Calculated properties

Crystal & Space group & Case & Method & Remark & Result \\
\hline
Si & Fd-3m & relaxed (111)[11-2] shear, constant hydrostatic P = 4 GPa, stress and strain measured from the pressurized state & r2SCAN & - & enthalpy change on shearing to 1.4% strain at constant pressure 0.7 meV atom⁻¹; enthalpy change on shearing to 3.5% strain at constant pressure 4.4 meV atom⁻¹; enthalpy change on shearing to 7% strain at constant pressure 17.1 meV atom⁻¹; enthalpy change on shearing to 10.5% strain at constant pressure 37.1 meV atom⁻¹; enthalpy change on shearing to 14% strain at constant pressure 62.7 meV atom⁻¹; enthalpy change on shearing to 17.5% strain at constant pressure 92.4 meV atom⁻¹ \\
indium gallium oxide (amorphous, 1 In per 5 Ga) & - & H atom (neighbours Ga at 1.88 Å (which has 3 O), In at 2.38 Å (5 O); nearest O at 2.54 and 2.55 Å; H at 0.936 Å) at an O vacancy holding two H (charge +1; as H2; the missing O was bonded to 1 In and 2 Ga; nearest metals Ga at 1.9 Å, Ga at 2.2 Å, In at 2.4 Å, Ga at 3.3 Å and Ga at 3.6 Å) & r2SCAN & a learned potential made the glass; this form is never the stable one in HSE06 & N$_s$↑ − N$_s$↓ in the atom's PAW sphere 0.070 electrons \\
polar Pca2₁ HfO$_2$ containing Sc on 6.25% of cation sites together with compensating O-site vacancies on 1.56% of O sites & - & one Hf$_{30}$Sc$_2$O$_{63}$ quasi-random supercell as a single-domain (111) film, equibiaxial strain of +3%, Voigt axes set with 1 on the long axis and 3 on the polarization vector counted from the fluorite structure & PBEsol & not checked against measurements & stress-form piezoelectric constant (e31) -4.01 C/m2; stress-form piezoelectric constant (e32) -2.43 C/m2; stress-form piezoelectric constant (e15) -0.60 C/m2; stress-form piezoelectric constant (e24) 0.71 C/m2 \\
amorphous Ga$_2$O$_3$ & - & Ga atom (neighbours O at 1.92, 1.92, 1.97 and 1.99 Å; nearest metal Ga at 2.95 Å; 1.7 Å from the defect) with the most spin in its sphere at an O vacancy (charge +1; the missing O was bonded to 3 Ga; nearest metals Ga at 1.7 Å, Ga at 1.9 Å, Ga at 2.0 Å, Ga at 3.1 Å and Ga at 3.4 Å) & LAK on r²SCAN geometries & not checked against measurements; a learned potential made the glass; the isotropic part lacks core polarization; this form is never the stable one in HSE06 & ⁶⁹Ga Fermi-contact hyperfine constant 2035 MHz; smallest-magnitude ⁶⁹Ga A-tensor principal value 1981 MHz; principal ⁶⁹Ga HFCC (middle in magnitude) 1983 MHz; ⁶⁹Ga HFC tensor principal value of greatest magnitude 2141 MHz \\
V_O in an amorphous-Ta$_2$O$_5$ stack between TiN(001) electrodes & - & site coordinated to 2 Ta and 1 Ti, 2.1 Å from the electrode's surface plane at interface 2, 8.6×10¹³ cm⁻² & HSE06 & one site in one model; the oxide holds a little charge at the Fermi level; only its sign was checked against measurements & shift of the metal/oxide barrier for electrons (positive toward higher effective work function) -0.06 eV \\
N on O's site in a stack of orthorhombic Hf0.5Zr0.5O2 between TiN(111) electrodes & - & 8.8 Å from the electrode's outer plane at interface 2, in the orthorhombic Hf0.5Zr0.5O2, at a site bonded to 2 Hf + 1 Zr, 6.3×10¹³ per cm² & LAK & one site in one model; far spins add noise; not checked against measurements & E^f at E$_F$ of the metal electrode, vs. N$_2$ and O$_2$ molecules 2.85 eV \\
the gas-phase dissociative ionization e⁻ + InMe3(OH2) → InMe2(OH2) + CH3⁺ + 2 e⁻ & - & - & ωB97M-V//ωB97X-D3(BJ) & not checked against measurements & thermochemical threshold E$_{th}$(0 K) 12.57 eV \\
m-ZrO$_2$ (010) slab in vacuum (P21/c, 6 cation layers) & - & pristine surfaces, ε$_{biaxial}$ = +1.5% & r²SCAN+rVV10 & not checked against measurements & σ$_{11}$ for bulk material strained to match the film (axis 1 along the 5.21 Å in-plane cell edge, tension positive) 3.73 GPa; normal stress in the film plane at 90° to the 5.21 Å cell edge for bulk material under identical strain (compression negative) 2.51 GPa; bulk shear stress magnitude τ at the same strain (in-plane, along the 5.21 Å cell edge) 0.88 GPa; surface stress component parallel to the 5.21 Å lattice vector (positive = tensile) 2.30 N/m; surface stress σ$_s$ perpendicular to the 5.21 Å cell vector (negative if compressive) 7.36 N/m; abs. shear surface stress (along the 5.21 Å cell axis) 0.37 N/m \\
monoclinic HfO$_2$ & P2$_1$/c & Fe$_\text{Hf}$ center, overall spin moment 6 μB when the defect charge is +2, 5 μB when it is +1 & r2SCAN & the same atoms are lower as another defect; the spin is unsure; one charge would lose its carrier to a band; from an extrapolated curve; such values missed their lab check & reorganisation energy λ for q = +2, starting at the q = +1 equilibrium geometry 0.53 eV; Huang-Rhys parameter for charge state +2, from the relaxed geometry of charge state +1 15 \\
adlayer of atomic Si on Mo/Si-terminated tetragonal MoSi2(110) & - & 1.25 nm² surface supercell & optB88-vdW//rev-vdW-DF2 & not checked against measurements & average formation energy per adsorbate with respect to SiH$_4$ and H$_2$ gases, 0.8 adsorbates/nm² -0.44 eV; average formation energy per adsorbate with respect to SiH$_4$ and H$_2$ gases, 2.4 adsorbates/nm² -0.42 eV; average formation energy per adsorbate with respect to SiH$_4$ and H$_2$ gases, 11.2 adsorbates/nm² -0.29 eV; average formation energy per adsorbate with respect to SiH$_4$ and H$_2$ gases, 13.6 adsorbates/nm² -0.28 eV \\
OH-terminated amorphous SiO$_2$ (4.1 OH nm⁻²) & - & band of the antisymmetric C-H stretch of CH3 bonded to N (the higher in wavenumber of 2 such; 4 modes per cell) at the reacting site before the step O-H* + O-Hf(C5H5)(NMe2)2* → (O)2Hf(C5H5)(NMe2)* + HNMe2 (earlier: HfCp(NMe2)3 binds at O-H and loses NMe2 as HNMe2), 1.5 nm² supercell & PBEsol & such values missed their lab check in r2SCAN+rVV10; one small patch, and a learned potential made the glass & intensity-weighted mean harmonic frequency 2999 cm^-1 \\
c-In$_2$O$_3$ & - & Si$_\text{In}$ center, S$_6$ site of the In sublattice, net charge +1 & PBEsol & - & radial distance R of the 6 nearest O atoms from Si 1.87 angstrom; harmonic silicon–oxygen stretch constant for the 6 closest oxygen atoms 1.4 eV/Å² \\
amorphous In-Ga-Zn oxide (In:Ga:Zn = 2:1:1) & - & Ga atom (bonded to 5 O; 3.33 Å from the defect) at interstitial H (charge -1; as a hydroxyl; nearest metals Zn at 2.5 Å, Zn at 2.6 Å, In at 2.6 Å, In at 2.8 Å and Ga at 2.8 Å) & r2SCAN & such values missed their lab check; a learned potential made the glass; metals trap two of the electrons, and in HSE06 such forms are almost never as stable as charge +1; includes a lasting rearrangement of the glass & ⁷¹Ga NMR quadrupolar coupling parameter C_Q 14.0 MHz; quadrupolar asymmetry parameter η$_Q$ 0.82 \\
the fcc Au(111) / fcc Rh(111) junction & - & listed from the bottom up, matched at 13:16 surface cells, strained by up to 1.1%, each crystal's close-packed rows turned from the last one's by 14° & r2SCAN & an idealized interface & interplanar spacing across the interface between the lower Au and upper Rh crystals 2.41 angstrom; d$_{min}$(Au–Rh) across the lower Au/upper Rh interface 2.65 angstrom \\
acid dissociation equilibrium [Cr(C$_6$H$_5$N$_3$)(H$_2$O)$_5$]³⁺ ⇌ [Cr(C$_6$H$_5$N$_3$)(OH)(H$_2$O)$_4$]²⁺ + H⁺ in water & - & ligand, in any protonation state: benzotriazole & ωB97M-V/C-PCM//B3LYP-D4 with no outer waters and a literature proton hydration energy & the same calculation in ωB97M-V/SMD missed its lab check & pK_a at 25 °C -12.4 \\
gas-phase reaction TaHI4 → TaI3 + HI & - & - & transition-state theory on ωB97M(2)//ωB97M-V & not checked against measurements; the saddle lies below the separated products; the products need a change of spin & base-10 logarithm of the high-pressure limiting rate constant (in s⁻¹) at 200 °C -12.6; base-10 logarithm of the high-pressure limiting rate constant (in s⁻¹) at 300 °C -8.0; base-10 logarithm of the high-pressure limiting rate constant (in s⁻¹) at 400 °C -4.7 \\
an isolated pair of neutral N and Rb atoms & - & lowest electronic state found, relative to the separate atoms & scalar-relativistic ωB97M-V & not checked against measurements & two-body interaction energy at 0.15 Å separation 8687.5 eV; two-body interaction energy at 0.2 Å separation 5035.3 eV; two-body interaction energy at 0.25 Å separation 3259.9 eV; two-body interaction energy at 0.3 Å separation 2185.9 eV; two-body interaction energy at 0.35 Å separation 1497.3 eV; two-body interaction energy at 0.4 Å separation 1055.0 eV \\
clean (111) surface of copper & - & surface Cu atom (bonded to 9 Cu, and to Al and Br of the adsorbate; 0.1 Å below the adsorbate-free surface's top heavy atom) beside intact adsorbed AlBr3, surface coverage 1.14 nm⁻² & r²SCAN ΔSCF on r²SCAN+rVV10 geometries & its lab check passed, but had no case like this & Cu 2p3/2 core-level binding energy (CLBE, Fermi-level reference, aligned to one measured peak) 933.01 eV; Cu 2p3/2 BE shift from the substrate signal 0.20 eV; Cu 2p3/2 initial-state shift vs. the substrate line 0.14 eV; final-state contribution to the Cu 2p3/2 core-level shift relative to the substrate peak 0.06 eV \\
monoclinic HfO$_2$(001) film on an amorphous SiO$_2$ substrate & - & O atom (bonded to 1 Si at 1.67 Å and 2 Hf at 2.12 to 2.32 Å; 3.0 Å from the defect's centre; 0.5 Å into the monoclinic HfO2 from the interface) at an O vacancy (charge 0; 1.8 Å into the monoclinic HfO2 from the interface) in a stack & HSE06 & one small model of the interface & ground-state O partial charge from intrinsic atomic orbitals -0.87 e \\
N$_2$/Mo(110), clean surface & - & adsorbed as the whole molecule, 0.89 per square nanometre & vdW-DF2 & - & shortest bond from adsorbate N to surface Mo 2.12 angstrom \\
amorphous In-Ga-Zn oxide (In:Ga:Zn = 2:3:1) & - & Ga atom (bonded to 4 O; 2.58 Å from the defect) at interstitial H (charge -1; as a hydroxyl; nearest metals Ga at 2.5 Å, Ga at 2.6 Å, Ga at 2.6 Å, In at 2.9 Å and In at 2.9 Å) & LAK on r²SCAN geometries & such values missed their lab check; a learned potential made the glass; it may ionize in a larger cell; metals trap two of the electrons, and in HSE06 such forms are almost never as stable as charge +1; the sign means little, as η is near 1 & ⁷¹Ga NMR quadrupolar coupling parameter C_Q 13.1 MHz \\
second transition state in the aqueous cleavage of the Si-Si bond of SiH-Si under the dimer of a nine-atom cage cut from Si(100) and capped with H (a cluster model of silicon) by F⁻ & - & 3 further explicit waters, etchant at 1 mol/L, direct path with no adduct; at this point: H transfer & ωB97M-V/SMD//B3LYP-D4 & - & intrinsic atomic orbital partial charge on the central silicon atom 0.74 e; net atomic charge of the leaving Si from IAO population analysis 0.01 e \\
amorphous Si$_3$N$_4$ surface with 4.3 NH$_2$ nm⁻² and 4.3 NH nm⁻² & - & reaction [C5HF6O2]* + RuO4 → [C5HF6O2]O2RuO2* at a full inhibitor layer of hexafluoroacetylacetone (enol) (bound by Hhfac + NH2* → C5HO2F6* + NH3; 1.7 per nm²), less one molecule per cell,, 1.16 nm² slab cell, gas phase at 10 Pa & transition-state theory on HSE06-D3(BJ)//r²SCAN+rVV10 & not checked against measurements; its edge-sharing tetrahedra may be unusually reactive; one patch of a glass that a learned potential made; the product can fall back, so it assumes a further step that takes 1 s; the slab has a lower form; with estimated vibrations & common logarithm of the net per-site reaction rate in s⁻¹ at 150 °C, competition from other reactions ignored -0.6; common logarithm of the net per-site reaction rate in s⁻¹ at 250 °C, competition from other reactions ignored -0.4; common logarithm of the net per-site reaction rate in s⁻¹ at 350 °C, competition from other reactions ignored -0.2 \\
second transition state in the aqueous cleavage of the Si-N bond of Si(NHSiH3)2(NH2)-NH2 (a cluster model of silicon nitride) by HF with H3O⁺ & - & 3 further explicit waters, etchant at 1 mol/L, its parts already together, associative path; at this point: 2 H transfers & B3LYP-D4/C-PCM & - & length of the Si–N bond to the leaving group 1.994 angstrom; absolute value of the imaginary frequency 632 cm^-1 \\
cubic SiP$_2$ & - & crystal structure from r2SCAN & PBEsol + Boltzmann transport with a constant mean free path & the same calculation in r2SCAN missed its lab check; the mean Hall coefficient's sign depends on the scattering that is assumed & ordinary R$_H$ at 295 K (low-field limit, negative if electron-like) 2.57 ×10⁻¹⁰ m³/C \\
pristine anatase TiO$_2$(101) & - & reaction Ti* + CH3OH(g) → Ti(OCH3)* + H* (on O) at a top Ti atom (originally bonded to 5 O), surface unit cell of 1.55 nm² & RPBE//r²SCAN+rVV10 & not checked against measurements & energy change on ligand uptake -0.22 eV \\
the gas-phase dissociative ionization e⁻ + B(SH) → B⁺ + SH + 2 e⁻ & - & - & PBE0-D3(BJ)//ωB97X-D3(BJ) & not checked against measurements & thermochemical threshold E$_{th}$(0 K) 12.76 eV \\
CH3I adsorbed on Al/Rh-terminated RhAl(110) & - & - & detailed balance with unit sticking on rev-vdW-DF2 & this method missed its lab check on binding energies & log10 of the desorption rate constant in s⁻¹ at 200 °C 6.1; log10 of the desorption rate constant in s⁻¹ at 300 °C 7.6; log10 of the desorption rate constant in s⁻¹ at 400 °C 8.6 \\
C & Fd-3m & interstitial K, with the pure elements as reservoirs & rev-vdW-DF2 with HSE06 band edges & a lower state may be missing; not converged with the cell's size; not checked against measurements & formation energy for E$_F$ in the middle of the band gap 27.17 eV; defect charge state q (E$_F$ at midgap) 0.00 e \\
second transition state in the aqueous cleavage of the Zn-O bond of Zn(OH)(H2O)2-OGa(OH)2(H2O) (a cluster model of an oxide of In, Ga, Zn or Sn, such as IGZO or ITO) by H3PO4 & - & 3 further explicit waters, etchant at 1 mol/L, a path on which the metal first binds the new group; at this point: Zn-O breaks & B3LYP-D4/C-PCM & - & length of the Zn–O bond to the leaving group 2.983 angstrom; absolute value of the imaginary frequency 57 cm^-1 \\
α-W & - & Ti$_\text{W}$-V$_\text{W}$ complex, at the global minimum of its migration energy profile & r2SCAN & a rival form or path lies close; the same calculation in PBEsol missed its lab check & lowest eigenvalue of the elastic dipole tensor (positive for lattice expansion) -11.8 eV; middle principal value of the elastic dipole tensor P$_{ij}$ (positive = expands the crystal) -11.7 eV; largest eigenvalue of the defect force-dipole tensor (positive when the defect expands the lattice) -11.4 eV \\
the reaction SiBrCH3* → SiCH3* + Br* on Si-terminated C49-TiSi2(021) (axes a < c < b) & - & - & rev-vdW-DF2 & this method missed its lab check; the saddle is mainly another motion than the bond's breaking & intrinsic activation energy of the surface step, from the adsorbed reactant 0.30 eV \\